First-principles data

hexagonal AgAuGa2O4 (P-6m2) / DFT-HSE06 / electronic permittivity: 5.89 / refractive index: 2.43 / birefringence: 0.280 / reflectance below the gap: 0.173 / electronic polarisability: 14.2 Å³ per formula unit